formula, symmetry, experiment, functional, result
Be2ZnK2Te4, Pnma, -, r²SCAN+rVV10, crystallographic density Dx 4.34 g/cm^3; E_coh per atom 3.09 eV per atom
Ru4SeS7, R-3, -, r2SCAN, crystallographic density Dx 6.42 g/cm^3; decomposition energy (negative if stable) 19 meV/atom; E_coh per atom 4.68 eV per atom
Ga8SbAs7, R3m, -, r2SCAN, crystallographic density Dx 5.31 g/cm^3; decomposition energy (negative if stable) 17 meV/atom; E_coh per atom 3.23 eV per atom
MoSi, P4/nmm, -, r2SCAN, crystallographic density Dx 7.40 g/cm^3; decomposition energy (negative if stable) 57 meV/atom; E_coh per atom 5.52 eV per atom; total DOS at the Fermi energy 0.30 per eV per atom
SnCaTeO6, P-31c, -, r²SCAN+rVV10, crystallographic density Dx 5.32 g/cm^3; decomposition energy (negative if stable) -16 meV/atom; E_coh per atom 4.82 eV per atom
La2AlP3, Pnma, -, r2SCAN, crystallographic density Dx 4.68 g/cm^3; E_coh per atom 5.05 eV per atom; total DOS at the Fermi energy 0.022 per eV per atom
CuTcO4, Fd-3m, -, r²SCAN+U+rVV10, crystallographic density Dx 4.77 g/cm^3; decomposition energy (negative if stable) 44 meV/atom
BiCs3Se3, P213, -, r²SCAN+rVV10, crystallographic density Dx 4.79 g/cm^3; decomposition energy (negative if stable) -57 meV/atom; E_coh per atom 3.01 eV per atom
InIr, Cmcm, -, r2SCAN, crystallographic density Dx 14.48 g/cm^3; decomposition energy (negative if stable) 174 meV/atom; E_coh per atom 4.80 eV per atom; total DOS at the Fermi energy 0.50 per eV per atom
TbSiSe3, R-3, -, r2SCAN, crystallographic density Dx 4.98 g/cm^3; decomposition energy (negative if stable) 22 meV/atom
stannous tungstate (SnWO4), Pnma, -, r2SCAN, crystallographic density Dx 5.66 g/cm^3; E_coh per atom 5.75 eV per atom
AlIn2Rh3, P2/m, -, r2SCAN, crystallographic density Dx 10.13 g/cm^3; decomposition energy (negative if stable) 50 meV/atom; E_coh per atom 4.80 eV per atom; total DOS at the Fermi energy 0.36 per eV per atom
Ga2Al7, P4/mmm, -, r2SCAN, crystallographic density Dx 3.68 g/cm^3; decomposition energy (negative if stable) 24 meV/atom; E_coh per atom 3.40 eV per atom; total DOS at the Fermi energy 0.36 per eV per atom
PtCu6O8, P2/m, -, r2SCAN, crystallographic density Dx 6.38 g/cm^3; decomposition energy (negative if stable) 62 meV/atom; E_coh per atom 4.13 eV per atom; total DOS at the Fermi energy 0.17 per eV per atom
AuV3C2, P-3m1, -, r2SCAN, crystallographic density Dx 9.17 g/cm^3; E_coh per atom 5.95 eV per atom; total DOS at the Fermi energy 0.44 per eV per atom
NdCo4B4, P42/n, -, r2SCAN, crystallographic density Dx 7.54 g/cm^3; decomposition energy (negative if stable) -5 meV/atom; total DOS at the Fermi energy 0.42 per eV per atom
NiK2TeO6, P-3m1, -, r²SCAN+U, crystallographic density Dx 3.94 g/cm^3
Al2Ba6O9, I4/m, -, r²SCAN+rVV10, crystallographic density Dx 5.74 g/cm^3; decomposition energy (negative if stable) -2 meV/atom; E_coh per atom 5.81 eV per atom
Ti9Bi4O18, P-1, -, r2SCAN, crystallographic density Dx 5.12 g/cm^3; E_coh per atom 6.12 eV per atom; total DOS at the Fermi energy 0.198 per eV per atom
SnMnLi2O4, P41, -, r²SCAN+U, crystallographic density Dx 4.99 g/cm^3; decomposition energy (negative if stable) 27 meV/atom
Mg3Si4O12H2, P-1, "density = 2.784 g/cm³ (talc, at STP)", r2SCAN, crystallographic density Dx 2.76 g/cm^3; decomposition energy (negative if stable) -18 meV/atom; E_coh per atom 5.76 eV per atom
barium disilicide (BaSi2), P6/mmm, "BaSi2 (orthorhombic BaSi2 type, Pnma): density = 3.68 g/cm³", r2SCAN, crystallographic density Dx 4.25 g/cm^3; E_coh per atom 4.18 eV per atom; total DOS at the Fermi energy 0.619 per eV per atom
NbTa2N3, P-62m, -, r2SCAN, crystallographic density Dx 12.73 g/cm^3; decomposition energy (negative if stable) 18 meV/atom; E_coh per atom 7.46 eV per atom; total DOS at the Fermi energy 0.03 per eV per atom
ZnLaSrSbO6, P-1, -, r2SCAN, crystallographic density Dx 6.60 g/cm^3; decomposition energy (negative if stable) -4 meV/atom; E_coh per atom 5.24 eV per atom
SnLi4, I4/m, -, r²SCAN+rVV10, crystallographic density Dx 2.69 g/cm^3; decomposition energy (negative if stable) 17 meV/atom; E_coh per atom 2.37 eV per atom; total DOS at the Fermi energy 0.14 per eV per atom
MnIrBi4, P21212, -, r²SCAN+rVV10, crystallographic density Dx 11.72 g/cm^3; decomposition energy (negative if stable) 168 meV/atom; E_coh per atom 3.53 eV per atom; total DOS at the Fermi energy 0.29 per eV per atom
GaRuCoHf, F-43m, -, r2SCAN, crystallographic density Dx 11.89 g/cm^3; decomposition energy (negative if stable) 18 meV/atom; E_coh per atom 5.60 eV per atom; total DOS at the Fermi energy 0.08 per eV per atom
V3Se3S, P21/m, -, r2SCAN, crystallographic density Dx 4.82 g/cm^3; decomposition energy (negative if stable) 60 meV/atom; E_coh per atom 4.56 eV per atom; total DOS at the Fermi energy 0.24 per eV per atom
AgSeO3, C2/m, -, vdW-DF-cx, crystallographic density Dx 4.91 g/cm^3; decomposition energy (negative if stable) 27 meV/atom; total DOS at the Fermi energy 0.34 per eV per atom
Bi2CaSe4, R-3m, -, r²SCAN+rVV10, crystallographic density Dx 6.48 g/cm^3; decomposition energy (negative if stable) 18 meV/atom; E_coh per atom 3.54 eV per atom
MgAl8V3O16, P1, -, r²SCAN+U, crystallographic density Dx 4.02 g/cm^3; decomposition energy (negative if stable) 41 meV/atom
AlCoNb, Pnma, -, r2SCAN, crystallographic density Dx 6.73 g/cm^3; decomposition energy (negative if stable) 214 meV/atom; E_coh per atom 5.15 eV per atom; total DOS at the Fermi energy 0.77 per eV per atom